Calculated properties

Pca2_1 HfO₂ (111) slab in vacuum (3 cation layers), polar c axis, 45 Å² surface cell with 4 H₂O adsorbed per face and 1 H⁺ moved from the P+ face to the P− face / r²SCAN+rVV10 (remark: not checked against measurements) / surface stress along the cell's 7.11 Å edge (positive if tensile) 0.62 N/m / surface stress perpendicular to the cell's 7.11 Å edge (positive if tensile) 0.74 N/m / magnitude of the shear surface stress along the cell's 7.11 Å edge 0.01 N/m